Calculated properties

Crystal  Space group  Theory  Result
orthorhombic tin sesquiselenide (Sn2Se3)  Pnma  r2SCAN+SOC  valence spin splitting 0.00 meV; valence spin splitting coefficient α 0.00 eV Å; conduction spin splitting 0.00 meV; conduction spin splitting coefficient α 0.00 eV Å
monoclinic Cs2GeO2S  C2/m  r2SCAN+rVV10  quadrupole coupling size (S) 26.0 MHz; highest NQR line (S) 13.1 MHz
orthorhombic La3Au8In3  Immm  r2SCAN meta-GGA  permittivity at 633 nm (ε1) -11; permittivity at 633 nm (ε2) 16
tetragonal Fe2IrPd  P4/mmm  r2SCAN+SOC  orbital moments (spins along c, Fe) 0.077 μB; orbital moments (spins along a, Fe) 0.066 μB
triclinic C13H14N6O6  P-1  r2SCAN+rVV10  electrons per atom (filled shells, N 2p) 3.3; band centre from the valence band top (filled shells, N 2p) -5.19 eV
cubic Cu3Ru4O12  Im-3  r2SCAN meta-GGA  elastic constant (C11) 451 GPa; elastic constant (C12) 136 GPa; elastic constant (C44) 84.7 GPa
orthorhombic Ca3MnP3  Imm2  r2SCAN meta-GGA  mean Bader basin volume (Ca) 14.4 Å³; mean Bader basin volume (Mn) 12.9 Å³; mean Bader basin volume (P) 35.3 Å³
YAsP4  P21/m  HSE06 hybrid DFT  calculated band gap 0.8 eV
monoclinic RaCmCl5  C2/c  r2SCAN+rVV10  effective density of valence states at 300 K 3.2e+19 per cm³; distance to the next valence band of its spin 0.29 eV; distance to the valence top of the other spin 0.21 eV
cubic Y3Ni6Si2  Im-3m  r2SCAN meta-GGA  interband ε2 (0.5 eV) 92; interband ε2 (0.75 eV) 58; interband ε2 (1 eV) 25; interband ε2 (1.25 eV) 21; interband ε2 (1.5 eV) 40; interband ε2 (2 eV) 25
monoclinic K2NaNpCl6  P21/c  r2SCAN+U  site moments (Np) 3.70 μB
rhombohedral BaOsF6  R-3  r2SCAN meta-GGA  mean Bader charge (Ba) 1.79 e; mean Bader charge (Os) 2.34 e; mean Bader charge (F) -0.69 e
Ti2FeNi9  P4/mmm  r2SCAN meta-GGA  energy of formation -0.3 eV/atom
trigonal Ca2Ni4GeSi  P-3m1  r2SCAN meta-GGA  states at the Fermi level 0.54 per eV per atom
witherite (barium carbonate)  Pnma  r2SCAN meta-GGA  mean electron mass 0.94 m_e
monoclinic Ba2SrGe2  C2/c  r2SCAN meta-GGA  field gradient Vzz (Ba) 10.9 ×10²¹ V/m²; field gradient's asymmetry (Ba) 0.77; quadrupole coupling size (Ba) 62.2 MHz; highest NQR line (Ba) 34.1 MHz; field gradient Vzz (Sr) 4.71 ×10²¹ V/m²; field gradient's asymmetry (Sr) 0.97